First-principles data

MACE-MPA-0 (machine-learned potential) gives La$_2$BiTe (R$\bar{3}$m) a volume of 36 Å³ per atom.
PBEsol predicts that Na$_2$MnTiS$_4$ (P2/m) has a density of states within about 0.4 eV of the Fermi level of 0.435 states/eV per atom and a largest spin moment on one atom of 3.798 μB.
r2SCAN+SOC predicts that the Nb$_2$VWC$_3$ (11$\bar{2}$0) surface (R3m) (film 4.6 angstroms in thickness) has a work function of 3.8 eV.
PBEsol+DMFT gives the neutral Co$_{Al}$ defect (site 5 of 5) in CoPtNi$_3$Al$_5$ (P4mm) (40-atom supercell) a largest lasting moment of a d shell in the paramagnet of 1.485 μB and a largest instantaneous moment of a d shell of 1.803 μB.
DSH predicts that the neutral Zn$_{Te}$ defect (site 2 of 4) in HgZn$_5$Te$_6$ (R3) (24-atom supercell) (remark: doubtful) has a net spin moment of the cell of 2 μB and a largest spin moment on one atom of 0.201 μB.
r2SCAN+rVV10 predicts that the neutral Fe$_{V}$ defect in V$_3$FeGaSe$_8$ (R3m) (26 atoms per supercell, pure elements as reference) (remark: doubtful: it includes the strain energy of another functional's geometry) has a defect formation energy of 1.6 eV.
SOGGA predicts that the Cd$_{Li}$ defect in LiFeTi$_2$O$_6$ (R3) (1/4 substitution) (remark: not the ground state) has a net spin moment of the cell of 19 μB and a largest spin moment on one atom of 3.885 μB.
PET-MAD-S 1.6+D3(BJ) (machine-learned potential) gives Ga$_6$P$_5$As (P31m) an elastic constant C44 of 40.21 GPa, a Poisson's ratio (Hill average) of 0.244, a Vickers hardness (empirical estimate) of 7.410 GPa, a longitudinal speed of sound in a polycrystal of 5.734 km/s, a transverse speed of sound in a polycrystal of 3.336 km/s and an elastic Debye temperature of 403.7 K.